Computed values

crystal  case  theory  remark  result
the aqueous reaction H2O + Nb(O)(OH)2(NHNb(O)(OH)2) → Nb(O)(OH)2(NH2) + Nb(O)(OH)3  undissociated molecules at 1 mol/L in pure water, no explicit solvent  PBE0-D3(BJ)/SMD//B3LYP-D4  checked against only a few measurements  Gibbs energy of reaction at 25 °C -59.4 kJ/mol
solution reaction HBr + Ti(OH)3(OTi(OH)3) → TiBr(OH)3 + Ti(OH)4 (solvent: water)  undissociated solutes at 1 mol L⁻¹ in pure water, no explicit solvent molecules  PBE0-D3(BJ)/SMD//B3LYP-D4  checked against only a few measurements  Gibbs energy of reaction at 25 °C -27.1 kJ/mol
the aqueous reaction CH3COOH + Si(OH)4 → Si(OH)3(OC(O)(CH3)) + H2O  undissociated molecules at 1 mol/L in pure water, no explicit solvent  ωB97M-V/SMD//B3LYP-D4  checked against only a few measurements  Gibbs energy of reaction at 25 °C 23.3 kJ/mol; electronic energy of reaction 10.1 kJ/mol
Si(CH3)2(NH2)(NHSiH3) + HF → SiF(CH3)2(NH2) + SiH3(NH2) (in water)  undissociated solutes at 1 mol L⁻¹ in pure water, no explicit solvent molecules  DLPNO-CCSD(T)/CBS//B3LYP-D4 plus ωB97M-V/SMD solvation  checked against only a few measurements; the continuum hydrates HF too weakly  Gibbs energy of reaction at 25 °C -85.4 kJ/mol
HF + GeH(GeH3)(SiH3)2 → GeHF(GeH3)(SiH3) + SiH4 (in water)  undissociated solutes at 1 mol L⁻¹ in pure water, no explicit solvent molecules  PBE0-D3(BJ)/SMD//B3LYP-D4  checked against only a few measurements; the continuum hydrates HF too weakly  Gibbs energy of reaction at 25 °C -10.4 kJ/mol
H2O + GeH(OH)2(SiH3) → GeH(OH)3 + SiH4 (in water)  undissociated solutes at 1 mol L⁻¹ in pure water, no explicit solvent molecules  DLPNO-CCSD(T)/CBS//B3LYP-D4 plus ωB97M-V/SMD solvation  checked against only a few measurements  Gibbs energy of reaction at 25 °C -36.7 kJ/mol
Cl2 + GeH2(GeH3)2 → GeH2Cl(GeH3) + GeH3Cl (in water)  undissociated solutes at 1 mol L⁻¹ in pure water, no explicit solvent molecules  ωB97M-V/C-PCM//B3LYP-D4  checked against only a few measurements  Gibbs energy of reaction at 25 °C -291.6 kJ/mol
H2O2(aq) + Sc(OH)2(OSc(OH)2(H2O))(H2O)(aq) → Sc(OH)2(OOH)(H2O)(aq) + Sc(OH)3(H2O)(aq)  undissociated solutes at 1 mol L⁻¹ in pure water, no explicit solvent molecules  DLPNO-CCSD(T)/CBS//B3LYP-D4 plus ωB97M-V/SMD solvation  checked against only a few measurements  Gibbs energy of reaction at 25 °C 21.9 kJ/mol
HF + SiH(OH)(PH2)(SiH3) → SiF(OH)(PH2)(SiH3) + H2 (in water)  undissociated solutes at 1 mol L⁻¹ in pure water, no explicit solvent molecules  ωB97M-V/C-PCM//B3LYP-D4  checked against only a few measurements  Gibbs energy of reaction at 25 °C -118.9 kJ/mol
the aqueous reaction HF + Si(OH)3(OSi(OH)(OSi(OH)3)2) → Si(OH)4 + Si(OH)3(OSiF(OH)(OSi(OH)3))  undissociated molecules at 1 mol/L in pure water, no explicit solvent  DLPNO-CCSD(T)/CBS//B3LYP-D4 plus ωB97M-V/SMD solvation  checked against only a few measurements; the continuum hydrates HF too weakly  Gibbs energy of reaction at 25 °C -19.2 kJ/mol
H2O2 + GeH3(OH) → H2O + GeH3(OOH) (in water)  undissociated solutes at 1 mol L⁻¹ in pure water, no explicit solvent molecules  DLPNO-CCSD(T)/CBS//B3LYP-D4 plus ωB97M-V/SMD solvation  checked against only a few measurements  Gibbs energy of reaction at 25 °C 5.1 kJ/mol
HF(aq) + Y(OH)2(OYF2(H2O))(H2O)(aq) → YF3(H2O)(aq) + Y(OH)3(H2O)(aq)  undissociated solutes at 1 mol L⁻¹ in pure water, no explicit solvent molecules  ωB97M-V/C-PCM//B3LYP-D4  checked against only a few measurements  Gibbs energy of reaction at 25 °C -21.1 kJ/mol